First-principles data

[PET-OMat-S (machine-learned potential)] Fe5CoNi6 (Immm, no. 71): ΔHf = -0.06 eV atom⁻¹
[r2SCAN meta-GGA] Ba2AgCd4Al3 (P-4m2): electronic DOS in a window of about ±0.2 eV centered on the Fermi energy = 0.445 states/eV per atom